DFT results

formula & symmetry & functional & reflectivity (450 nm) [%] & reflectivity (550 nm) [%] & reflectivity (633 nm) [%] & reflectivity (650 nm) [%] \\
\hline
Ba2CoRhO6 & I4/mmm & r²SCAN+U & 16 & 28 & 36 & 37 \\
orthorhombic SrZn$_2$Bi$_2$ & Fmmm, orthorhombic & r²SCAN+rVV10 & 57 & 55 & 51 & 51 \\
monoclinic LiOsO$_4$ & P2/c, monoclinic & r²SCAN & 28 & 20 & 13 & 11 \\
tetragonal PdPtCuIn & I-4m2, tetragonal & r²SCAN & 54 & 57 & 59 & 60 \\
hexagonal SrPd$_2$Al$_3$ & P6/mmm, hexagonal & r²SCAN & 48 & 60 & 65 & 67 \\
tetragonal YIn$_2$F$_4$ & I4/mmm, tetragonal & r²SCAN & 60 & 60 & 61 & 61 \\
LaNi2Zn9 & I41/amd & r²SCAN & 60 & 62 & 60 & 60 \\
Ca2Ir & C2/m & r²SCAN & 43 & 42 & 46 & 46 \\
rhombohedral V$_2$CS$_2$ & R-3m, rhombohedral & r²SCAN+rVV10 & 40 & 48 & 47 & 46 \\
BaPuN2 & P63/mmc & r²SCAN & 26 & 26 & 32 & 33 \\
YPd2B & P6222 & r²SCAN & 46 & 48 & 49 & 49 \\
orthorhombic Fe$_2$Rh & Cmcm, orthorhombic & r²SCAN & 55 & 55 & 55 & 55 \\
tetragonal Zr$_2$Ru$_5$ZnSi$_2$ & P4/mbm, tetragonal & r²SCAN & 51 & 51 & 52 & 52 \\
rhombohedral Ag$_3$Sc$_3$SnSe$_8$ & R-3m, rhombohedral & r²SCAN & 33 & 32 & 32 & 32 \\
monoclinic Ca$_2$HfZrAs$_4$ & P2/m, monoclinic & r²SCAN & 27 & 43 & 47 & 47 \\
Sr2NiPdAl4 & Amm2 & r²SCAN & 42 & 41 & 51 & 53 \\